Computed values

Ca6FeN5 (P63/mcm)
functional: DFT-r2SCAN
remark: without LO-TO splitting
top zone-centre optical mode: 707 cm^-1

monoclinic CaWSbO6 (#15)
functional: r²SCAN+U
remark: has imaginary modes; without LO-TO splitting
top zone-centre optical mode: 715 cm^-1

tetragonal CuGa2AsTe2 (#119)
functional: r²SCAN+rVV10
remark: without LO-TO splitting
top zone-centre optical mode: 252 cm^-1

orthorhombic V3AlC (#63)
functional: DFT-r2SCAN
remark: without LO-TO splitting
top zone-centre optical mode: 704 cm^-1